Im-3m Na(110) on Pmc21 InGaN2(110) [wurtzite (10-10)] by r2SCAN+rVV10 → minimum interfacial distance 2.43 Å, interfacial dipole shift -1.13 eV